hexagonal intermetallic NbCu<sub>2</sub> (P6<sub>3</sub>/mmc) by BEEF-vdW => density of states within about 0.4 eV of the Fermi level 1.094 states/eV per atom
tetragonal intermetallic Ni<sub>3</sub>Au<sub>4</sub> (I4/mmm), point defect Ni<sub>Au</sub> (q = 0) (12-fold site), supercell size: 35 atoms by r2SCAN => density of states within about 0.4 eV of the Fermi level 0.748 states/eV per atom, spin polarisation near the Fermi level -59.60 %, net spin moment of the cell 10.83 μB, largest spin moment on one atom 0.791 μB
trigonal N1 Si3 Zr5 (P-31m), point defect V<sub>Zr</sub> (q = 0) (17-fold site), supercell size: 54 atoms by LDA => density of states within about 0.4 eV of the Fermi level 0.467 states/eV per atom
cubic intermetallic MgPd<sub>2</sub>Ga (Fm-3m), point defect V<sub>Ga</sub> (q = 0), supercell size: 32 atoms by r2SCAN => density of states within about 0.4 eV of the Fermi level 0.401 states/eV per atom
tetragonal intermetallic Ba<sub>2</sub>SrAu (P4/mmm), point defect Au<sub>i</sub> (q = 0), supercell size: 32 atoms by PBEsol => density of states within about 0.4 eV of the Fermi level 0.960 states/eV per atom
cubic intermetallic AuSnBi (F-43m), point defect Bi<sub>Au</sub> (q = 0), supercell size: 24 atoms by HSE06 => density of states within about 0.4 eV of the Fermi level 0.308 states/eV per atom
cubic intermetallic PtIn<sub>2</sub> (Fm-3m), point defect Mg<sub>In</sub>, 1 of 16 replaced by r2SCAN => density of states within about 0.4 eV of the Fermi level 0.391 states/eV per atom
tetragonal C2 Ge3 Si3 Sn2 (I-4m2) by r2SCAN (remark: doubtful: the average over energy may be far from the value at the Fermi level itself, and can even change the other way) => density of states within about 0.4 eV of the Fermi level 0.093 states/eV per atom
hexagonal titanium aluminum carbide 312 (P6<sub>3</sub>/mmc), point defect O<sub>C</sub>, 1 of 16 replaced by HSE06 => density of states within about 0.4 eV of the Fermi level 0.239 states/eV per atom
MoWNi8 (P2/m) by r2SCAN => density of states within about 0.4 eV of the Fermi level 1.121 states/eV per atom, spin polarisation near the Fermi level -51.32 %, shear modulus (Hill average) 57.04 GPa, Young's modulus (Hill average) 157.1 GPa, largest spin moment on one atom 0.810 μB, energy of mixing from MoNi4 and WNi4 in the R-3m structure 0.394 meV/atom
trigonal intermetallic Mg<sub>2</sub>ScPd<sub>2</sub> (P-3m1), point defect Zn<sub>Mg</sub>, 1 of 12 replaced by PBEsol => density of states within about 0.4 eV of the Fermi level 0.546 states/eV per atom
orthorhombic Sc<sub>3</sub>S<sub>4</sub> (scandium sulfide) (Cmmm), point defect Bi<sub>Sc</sub> (site 2 of 2), 1 of 12 replaced by v2-sregTM => density of states within about 0.4 eV of the Fermi level 0.328 states/eV per atom
rhombohedral intermetallic HfNi<sub>4</sub>Al<sub>3</sub> (R-3m), point defect Ni<sub>Hf</sub> (q = 0), supercell size: 32 atoms by HSE06 => density of states within about 0.4 eV of the Fermi level 0.369 states/eV per atom
Co3Si (P63/mmc), W substituting for Si, 1 in 6 by PBEsol => density of states within about 0.4 eV of the Fermi level 1.292 states/eV per atom
tetragonal BaMnIrAs<sub>2</sub> (barium manganese iridium arsenide) (I-4m2), point defect Mn<sub>Ir</sub> (q = 0), supercell size: 25 atoms by mBEEF (remark: not the ground state) => density of states within about 0.4 eV of the Fermi level 0.507 states/eV per atom, spin polarisation near the Fermi level 24.77 %, net spin moment of the cell 19.95 μB, largest spin moment on one atom 3.940 μB
hexagonal plutonium disilicide (P6/mmm) by PBEsol+SOC (remark: not the ground state) => density of states within about 0.4 eV of the Fermi level 1.650 states/eV per atom, largest spin moment on one atom 4.271 μB, largest orbital moment on one atom, in size 2.301 μB
Y2ZnGe (C2/m) by vdW-DF3-opt1 => density of states within about 0.4 eV of the Fermi level 0.547 states/eV per atom
hexagonal intermetallic CaCu<sub>2</sub>Ga<sub>3</sub> (P6/mmm), point defect Ga<sub>Cu</sub> (q = 0), supercell size: 36 atoms by HSE06 => density of states within about 0.4 eV of the Fermi level 0.202 states/eV per atom
tetragonal La<sub>2</sub>Ni<sub>4</sub>AlP<sub>3</sub> (lanthanum nickel aluminum phosphide) (P-4m2) by PBEsol => density of states within about 0.4 eV of the Fermi level 0.566 states/eV per atom
rhombohedral Sr<sub>3</sub>ZnN (strontium zinc nitride) (R-3m) by HSE06 => density of states within about 0.4 eV of the Fermi level 0.571 states/eV per atom
Mn2Ni3Ge (R-3m), Sb substituting for Ge, 1 in 4 by GAM => density of states within about 0.4 eV of the Fermi level 0.626 states/eV per atom, spin polarisation near the Fermi level -30.84 %, net spin moment of the cell 37.07 μB, largest spin moment on one atom 3.952 μB
monoclinic zirconium monoxide (C2/m) by vdW-DF (remark: doubtful: the average over energy may be far from the value at the Fermi level itself, and can even change the other way) => density of states within about 0.4 eV of the Fermi level 0.342 states/eV per atom
orthorhombic FePd<sub>2</sub>Se<sub>2</sub> (iron palladium selenide) (Ibam) by HSE06 => density of states within about 0.4 eV of the Fermi level 0.329 states/eV per atom, spin polarisation near the Fermi level 19.20 %, largest spin moment on one atom 2.845 μB
TiAuAl (I4mm) by AM05 => density of states within about 0.4 eV of the Fermi level 0.646 states/eV per atom